DFT results

formula & method & remark & enthalpy change of the reaction at 298 K [eV] \\
\hline
WOCl4 + Al(CH3)3 reaction WOCl4(g) + 2 Al(CH3)3(g) → W(s) + 2 Al(CH3)Cl2(g) + CO(g) + 3 CH4(g) & ωB97M-V with measured sublimation enthalpies & this method missed its lab check & -4.47 \\